We ran r²SCAN on a (001)-oriented surface of monoclinic Cs11NaMg2Ge16 (P2_1) and found that its ionization potential is 2.8 eV.
We ran r²SCAN on a (110)-oriented surface of monoclinic Cu9Nb8O24 (C2/m) and found that its ionization potential is 4.2 eV.